First-principles data

Task: estimate the HISS result for V_O with added S near the a-HfO$_{2}$/a-InGa$_{3}$Zn$_{2}$O$_{8}$ interface (0.2 angstroms inside the HfO$_{2}$ (amorphous) from interface 1) (remark: one site in one model; includes a wider rearrangement of the stack; not checked against measurements).
Answer: energy required to remove the S atom to a free neutral atom at fixed defect charge 0 4.46 eV

Q: What does HISS give for a normal near-interfacial Si-Si bond (S added) in SiO$_{2}$-on-Si(001) model 2 (z = 1.9 Å into Si, with z = 0 at interface 1) (remark: one site in one model; the passivant doesn't stay bonded at the defect; the defect moves or rebonds away from this site; not checked against measurements)?
A: The energy required to remove the S atom to a free neutral atom at fixed defect charge 0 is 3.26 eV, the E$_{b}$ vs. free S atom (E$_{F}$ = E$_{V}$ of Si, positive if bound) is 3.26 eV, the sulfur binding energy referenced to the free atom for a Fermi level in the middle of the silicon band gap (positive when bound) is 3.26 eV and the binding energy E$_{b}$ with respect to a free S atom (E$_{F}$ at the Si CBM, E$_{b}$ > 0 if bound) is 3.26 eV.

Task: estimate the HISS result for V_O with added S near the a-Al$_{2}$O$_{3}$/a-InGaZnO$_{4}$ interface (0.4 angstroms inside the Al$_{2}$O$_{3}$ (amorphous) from interface 2) (remark: one site in one model; a nearby site is lower; a lower state of another sort isn't counted; includes a wider rearrangement of the stack; not checked against measurements).
Answer: energy required to remove the S atom to a free neutral atom at fixed defect charge +1 2.76 eV

Task: estimate the HISS result for a Si dangling bond (backed by three N) with added S near the interface of SiO2 on Si3N4 (2.0 angstroms inside the Si$_{3}$N$_{4}$ (amorphous) from interface 1) (remark: one site in one model; the site was built around H, so may be tight; a lower structure may be missing; not checked against measurements).
Answer: energy required to remove the S atom to a free neutral atom at fixed defect charge 0 3.68 eV, energy required to remove the S atom to a free neutral atom at fixed defect charge -1 5.11 eV, S binding energy with E$_{F}$ at midgap of a-Si$_{3}$N$_{4}$ (free-atom reference, positive = bound) 4.33 eV and detachment energy of sulfur as a free atom when the Fermi level lies at the conduction band edge of amorphous Si$_{3}$N$_{4}$ 5.11 eV

Task: estimate the DFT (r2SCAN) result for an O vacancy with added S near the interface of amorphous HfO2 on amorphous In2O3 (2.0 Å into the amorphous HfO2 from interface 1) (remark: one site in one model; a lower structure may be missing; not checked against measurements).
Answer: dissociation energy for release of a free S atom, E$_{F}$ = E$_{VBM}$ of a-In$_{2}$O$_{3}$ 5.03 eV and S binding energy with E$_{F}$ at midgap of a-In$_{2}$O$_{3}$ (free-atom reference, positive = bound) 3.90 eV

Q: What does hybrid DFT (HSE06) give for V_O with added S near the a-Al$_{2}$O$_{3}$/a-In$_{3}$GaZn$_{2}$O$_{8}$ interface (0.4 angstroms inside the In$_{3}$GaZn$_{2}$O$_{8}$ (amorphous) from interface 1) (remark: one site in one model; not checked against measurements)?
A: The energy required to remove the S atom to a free neutral atom at fixed defect charge +1 is 3.23 eV and the energy required to remove the S atom to a free neutral atom at fixed defect charge 0 is 4.08 eV.

Q: What does hybrid DFT (HSE06) give for V_O with added S near the a-Al$_{2}$O$_{3}$/a-InGa$_{3}$Zn$_{2}$O$_{8}$ interface (0.3 angstroms inside the InGa$_{3}$Zn$_{2}$O$_{8}$ (amorphous) from interface 1) (remark: one site in one model; includes a wider rearrangement of the stack; a lower structure may be missing; not checked against measurements)?
A: The energy required to remove the S atom to a free neutral atom at fixed defect charge +2 is 1.18 eV and the detachment energy of sulfur as a free atom when the Fermi level lies at the conduction band edge of amorphous InGa$_{3}$Zn$_{2}$O$_{8}$ is 3.44 eV.

Q: What does hybrid DFT (HSE06) give for V_O with added S near the a-Al$_{2}$O$_{3}$/a-InGaZn$_{4}$O$_{7}$ interface (0.2 angstroms inside the Al$_{2}$O$_{3}$ (amorphous) from interface 1) (remark: one site in one model; a nearby site is lower; a lower state of another sort isn't counted; not checked against measurements)?
A: The energy required to remove the S atom to a free neutral atom at fixed defect charge +1 is 3.09 eV.

Task: estimate the HISS result for O vacancy with added S near the amorphous SiO$_{2}$/amorphous InGaZnO$_{4}$ interface (model 2) (6.6 angstroms inside the InGaZnO$_{4}$ (amorphous) from interface 1) (remark: one site in one model; a nearby site is lower; a lower state of another sort isn't counted; a lower structure may be missing; not checked against measurements).
Answer: energy required to remove the S atom to a free neutral atom at fixed defect charge +2 3.84 eV, dissociation energy for release of a free S atom, E$_{F}$ = E$_{VBM}$ of a-InGaZnO$_{4}$ 3.84 eV and S binding energy with E$_{F}$ at midgap of a-InGaZnO$_{4}$ (free-atom reference, positive = bound) 3.84 eV

Q: What does DFT (r2SCAN) give for a Si dangling bond (backed by three Si, a centre of the Pb family) with added S near the interface of (001) silicon with a Si$_{4}$O$_{5}$N$_{2}$ overlayer (z = 0.9 Å into Si, with z = 0 at interface 1) (remark: one site in one model; the site was built around H, so may be tight; a lower structure may be missing; a nearby site is lower; a lower state of another sort isn't counted; not checked against measurements)?
A: The energy required to remove the S atom to a free neutral atom at fixed defect charge -1 is 3.29 eV and the binding energy E$_{b}$ with respect to a free S atom (E$_{F}$ at the Si CBM, E$_{b}$ > 0 if bound) is 3.22 eV.

Q: What does hybrid DFT (HSE06) give for V_O with added S near the a-HfO$_{2}$/a-InGaZnO$_{4}$ interface (0.8 angstroms inside the InGaZnO$_{4}$ (amorphous) from interface 1) (remark: one site in one model; a nearby site is lower; a lower state of another sort isn't counted; includes a wider rearrangement of the stack; a lower structure may be missing; the passivant doesn't stay bonded at the defect; not checked against measurements)?
A: The dissociation energy for release of a free S atom, E$_{F}$ = E$_{VBM}$ of a-InGaZnO$_{4}$ is 7.09 eV and the S binding energy with E$_{F}$ at midgap of a-InGaZnO$_{4}$ (free-atom reference, positive = bound) is 4.47 eV.

Q: What does hybrid DFT (HSE06) give for a Si dangling bond (back-bonded to one Ge, one O and one Si) with added S near the interface between HfO$_{2}$/SiO$_{2}$ and Si$_{0.75}$Ge$_{0.25}$(001) strained to the Si lattice (0.6 Å below interface 1 on the Si$_{0.75}$Ge$_{0.25}$ side, top SiO$_{2}$/Si$_{0.75}$Ge$_{0.25}$(001) interface) (remark: one site in one model; the site was built around H, so may be tight; a lower structure may be missing; not checked against measurements)?
A: The energy required to remove the S atom to a free neutral atom at fixed defect charge 0 is 3.44 eV, the energy required to remove the S atom to a free neutral atom at fixed defect charge -1 is 4.32 eV, the E$_{bind}$(S) (isolated-atom reference, exothermic positive, E$_{F}$ at midgap of Si$_{0.75}$Ge$_{0.25}$) is 3.64 eV and the binding energy relative to an isolated S atom with the Fermi level at the conduction band minimum of Si$_{0.75}$Ge$_{0.25}$ (positive = bound) is 4.10 eV.